DFT results

## Ga₆As₅Sb (#25)
SG4 results
calculated energy separation between the highest filled and lowest empty states: 0.034 eV

## CuGa₂AsSe₂ (#119), point defect Br_Se, 1 in 10
r2SCAN+D4 results
calculated energy separation between the highest filled and lowest empty states: 0.000 eV

## Ag₂HgSnS₂Se₂ (#5), point defect Br_S, 1 in 8
MS2 results
calculated energy separation between the highest filled and lowest empty states: 0.000 eV

## SnGe₁₀Si (#156)
HSE06 results
calculated energy separation between the highest filled and lowest empty states: 0.108 eV

## CsLi₂BaBr₅ (#123), point defect S_Br (6-fold site), 1 in 20
DD-r2SCANH results
calculated energy separation between the highest filled and lowest empty states: 3.845 eV
total magnetic moment per cell: 1 μB
largest local spin magnetic moment μ_spin: 0.522 μB

## Ga2PSb (P1)
LDA results
calculated energy separation between the highest filled and lowest empty states: 0.034 eV

## CdInSbSe (#160), point defect Al_Cd, 1 in 7
HSE06 results
calculated energy separation between the highest filled and lowest empty states: 0.000 eV

## Ag₂HgGeTe₄ (#82), point defect Tl_Hg, 1 in 4
r2SCAN+D3(BJ) results
calculated energy separation between the highest filled and lowest empty states: 0.000 eV

## Sb₄Te₃ (#166), vanadium on the Sb site (6-fold site), 1 in 16
PBEsol results
remark: doubtful: the moment doesn't fit the electron count, so bands are partly filled on this k-mesh
calculated energy separation between the highest filled and lowest empty states: 0.000 eV

## WO₃ (#221), point defect Cu_W, 12.5% Cu
HSE06 results
remark: doubtful: the moment doesn't fit the electron count, so bands are partly filled on this k-mesh
calculated energy separation between the highest filled and lowest empty states: 0.000 eV
total magnetic moment per cell: 0.750 μB
largest local spin magnetic moment μ_spin: 0.075 μB

## Ga₅Al₂Sb₇ (#8), point defect Sn_Ga (site 5 of 5), 1 in 15
PBEsol results
calculated energy separation between the highest filled and lowest empty states: 0.000 eV

## RbPS₃ (#71), point defect V_P×, 40-atom cell
DD-r2SCANH results
calculated energy separation between the highest filled and lowest empty states: 2.469 eV
total magnetic moment per cell: 1 μB
largest local spin magnetic moment μ_spin: 0.292 μB

## Pb₃SnS₂Se₂ (#65), point defect V_Se×, 32-atom cell
AM05 results
calculated energy separation between the highest filled and lowest empty states: 0.000 eV

## CsMo₃S₃ (#176), point defect Sb_Mo, 1 in 12
HSE06 results
calculated energy separation between the highest filled and lowest empty states: 0.583 eV
total magnetic moment per cell: 1 μB
largest local spin magnetic moment μ_spin: 0.271 μB

## CsRbK₂OI₂ (#107), point defect V_Rb×, 35-atom cell
DD-PBE0 results
calculated energy separation between the highest filled and lowest empty states: 2.648 eV
total magnetic moment per cell: 1 μB
largest local spin magnetic moment μ_spin: 0.742 μB

## In3BAs2Sb2 (P1), Fe substituting for In (site 1 of 3), 1 in 12
HSE06 results
remark: doubtful: the moment doesn't fit the electron count, so bands are partly filled on this k-mesh
calculated energy separation between the highest filled and lowest empty states: 0.000 eV
total magnetic moment per cell: 4 μB
largest local spin magnetic moment μ_spin: 3.429 μB

## In₅GaSe₃S₃ (#156), point defect Te_Se (site 3 of 3), 16.7% Te
r2SCAN+D3(BJ) results
calculated energy separation between the highest filled and lowest empty states: 0.162 eV

## K₂TeS₃ (#14), point defect Sb_Te, 1 in 4
DD-r2SCANH results
calculated energy separation between the highest filled and lowest empty states: 2.202 eV
total magnetic moment per cell: 1 μB
largest local spin magnetic moment μ_spin: 0.274 μB

## CdHg₃S₄ (#31)
PBEsol results
calculated energy separation between the highest filled and lowest empty states: 0.000 eV

## Ga₆Al₂P₅Sb₃ (#160), point defect Ga_Al× (site 2 of 2), 48-atom cell
r2SCAN results
calculated energy separation between the highest filled and lowest empty states: 0.000 eV

## half-Heusler YPdBi
r2SCAN results
calculated energy separation between the highest filled and lowest empty states: 0.181 eV

## In₆P₂As₃Sb (#25), point defect S_As (site 1 of 2), 1 in 6
HSE06 results
calculated energy separation between the highest filled and lowest empty states: 0.000 eV

## InAlPSb (P1)
rVV10 results
calculated energy separation between the highest filled and lowest empty states: 0.000 eV

## In6GaP5As2 (Cm), Sb substituting for As (site 1 of 2), 1 in 6
SOGGA11 results
calculated energy separation between the highest filled and lowest empty states: 0.000 eV

## CoPS (#31), point defect S_P×, 24-atom cell
r2SCAN results
calculated energy separation between the highest filled and lowest empty states: 0.000 eV

## MgHg3Te4 (Pmn21), neutral Mg vacancy, 32-atom cell
rev-vdW-DF2 results
calculated energy separation between the highest filled and lowest empty states: 0.000 eV

## CdSn₅Te₆ (#12), point defect Cdᵢ×, 36-atom cell
r2SCAN results
calculated energy separation between the highest filled and lowest empty states: 0.000 eV

## Li₂Sb (#159), point defect Cd_Li (13-fold site), 1 in 36
r2SCAN results
calculated energy separation between the highest filled and lowest empty states: 0.000 eV

## Cs2Sr2AsSb (P4mm), neutral Sr interstitial, 24-atom cell
DD-RSH-CAM results
calculated energy separation between the highest filled and lowest empty states: 1.096 eV

## SnSi₂As₄ (#111)
SCAN results
calculated energy separation between the highest filled and lowest empty states: 0.028 eV

## In8PAs6Sb (Cm)
r2SCAN+rVV10 results
calculated energy separation between the highest filled and lowest empty states: 0.000 eV

## PbSnSeTe (#166), point defect Br_Te (next to 6 Sn), 1 in 8
HSE06 results
calculated energy separation between the highest filled and lowest empty states: 0.000 eV